First-principles data

formula, symmetry, system, functional, remark, result
PuOs2Ge2, I4/mmm, -, GGA-PBEsol, -, volume 17.4 Å³ per atom
InAl5P3Sb3, P3m1, -, r²SCAN, -, volume 25.6 Å³ per atom
Np2Ni2In, P4/mbm, +1.2% uniaxial strain along [110], PBEsol+SOC, not the ground state, net magnetization 1.22 μB/atom
ordered HgSe0.8Te0.2, Immm, on the lattice of Sn5Se4Te, GGA-PBEsol, doubtful, average DOS within approximately ±0.2 eV of the Fermi level 0.606 states/eV per atom
V2IrNi2Si4, P3m1, -, PET-OMat-S (machine-learned potential), -, Hill shear modulus 44.30 GPa; polycrystalline Young's modulus (Hill) 121.8 GPa; C11 209.0 GPa; C12 145.0 GPa; C13 128.4 GPa; C33 236.4 GPa
Rh2Pd3, R-3m, at 2 GPa, r²SCAN, -, length of lattice vector a 2.732 Å; cell parameter along the c axis 33.31 Å; crystal density 12.15 g/cm3; mean NN distance 2.686 Å; shortest Rh–neighbor distance in the first coordination shell 2.624 Å; longest center-to-vertex distance in the Rh coordination polyhedron 2.732 Å
In4Ga3N2As5, R3m, -, PET-OMat-S (machine-learned potential), without LO-TO splitting, maximum zone-center phonon frequency (no LO-TO splitting) 558 1/cm
NdGeSi, Cmcm, -, MACE-MPA-0 (machine-learned potential), -, volume 23.0 Å³ per atom
MnFe6Ge, P-6m2, +1.2% uniaxial strain along [11-20], r²SCAN, "doubtful: the cells may differ in a second way, such as a distortion that only some of them made, so their differences needn't come from the stated change", average DOS within approximately ±0.2 eV of the Fermi level 0.580 states/eV per atom
La3Ru2Si3, C2/m, -, HSE03, -, calculated energy band gap 0.00 eV
X2-Sc2SiO5, -, +1.5% biaxial strain in the (001) plane, PET-MAD-S 1.6+D3(BJ) (machine-learned potential), -, volume 11.7 Å³ per atom
W3Si4, I4/mmm, -, PET-OMAD-S (machine-learned potential), -, bulk modulus 224 GPa
Pb5SnSe6, P-3m1, +2% uniaxial strain along [0001], HSE, -, calculated energy band gap 0.45 eV
Ti2S, P6_3/mmc, -, DFT-LDA, -, average DOS within approximately ±0.2 eV of the Fermi level 0.673 states/eV per atom
C20H14N4, P-1, at 6 GPa, HSE06+D3, -, length of lattice vector a 5.292 Å; lattice constant b 7.285 Å; cell parameter along the c axis 8.077 Å; crystal density 1.755 g/cm3; mean NN distance 1.152 Å; shortest C–neighbor distance in the first coordination shell 1.071 Å
L10 FeNi, -, -, HSE, doubtful: it includes the strain energy of another functional's geometry, enthalpy of formation -0.15 eV atom⁻¹
Tl2MnSiTe4, I-42m, -, GGA-PBEsol, -, net magnetization 0.00 μB/atom
CaAl2Te4, P-42m, -, mBEEF, -, volume 37.6 Å³ per atom
ordered LuSc3Sb0.5As3.5, Imm2, -, r²SCAN, -, enthalpy of formation -1.54 eV atom⁻¹
Ta2WS4Te2, P3m1, -, GAM, doubtful: it includes the strain energy of another functional's geometry, enthalpy of formation -0.30 eV atom⁻¹
In2Hf3N4, P-3m1, -, PET-OMat-S (machine-learned potential), -, lowest ω_opt(Γ) (< 0 if imaginary) 19.48 1/cm
Ga5H9, I4mm, at 1 GPa, TASK, -, strong-absorption onset (α = 10 μm⁻¹) 3.557 eV; reflectance at 589 nm 12.21 %; RI at 589 nm 2.075; imaginary refractive index (589 nm) 0.000; RI at 193 nm 1.752; imaginary refractive index (193 nm) 1.031
Pb3SnSeTe2S, Fmm2, -, GGA-PBEsol, "doubtful: the cells may differ in a second way, such as a distortion that only some of them made, so their differences needn't come from the stated change", "E_rel (reference: Pmm2 ordering, 46% unlike pairs) -7.008 meV per atom"
Hf2Rh2Zn, Immm, -, SevenNet-l3i5 (machine-learned potential), -, enthalpy of formation -0.79 eV atom⁻¹